Formula; Symmetry; Theory; Largest long-lived d-shell local moment in the paramagnetic state [Bohr magnetons]; Maximum instantaneous local moment of a d shell [Bohr magnetons]; Effective mass enhancement
cubic TiRu₄Pt intermetallic; No. 216; PBEsol+DMFT; 0.289; 1.594; 1.305
trigonal Co₅IrNi₃ intermetallic; No. 157; PBEsol+DMFT; 0.882; 1.661; 2.148